trigonal HfSeS in P-3m1, 2 + 2 superlattice by HSE06@PBE → calculated band gap 1.0 eV
BiSnSbTe4, atomically thin sheet, two layers, parallel, Te over Bi by rVV10 → a 4.443 Å, nearest-neighbor distance averaged over all atoms 3.134 Å, geometric thickness (center to center of the outermost atoms) 25.82 Å, distance between the centres of the two layers 14.45 Å
MgZnSi2S6 in P1, 1 + 1 superlattice by DFT (PBEsol) → elastic-constant Debye temperature T_D 312.0 K
PtSSe, atomically thin sheet, two layers, parallel, S over Pt by DFT (PBE) (remark: doubtful) → E_vac − E_CBM 4.1 eV
zinc aluminum sulfide (ZnAl2S4), atomically thin sheet, two layers, parallel, S over Al by vdW-DF-cx → near-Fermi-level density of states (DOS, window half-width ≈ 0.2 eV) 0.103 states/eV per atom
orthorhombic Hg2Cd2S3Se in Pmm2, 2 + 2 superlattice by DFT (PBE) → volume per atom 27 Å³ per atom
trigonal ZnHgSSe in P3m1 by r2SCAN meta-GGA → volume per atom 24 Å³ per atom
MoTe2, sheet, two layers, turned 180°, Te over a hollow by r²SCAN+rVV10 → ionization potential (IP) 5.0 eV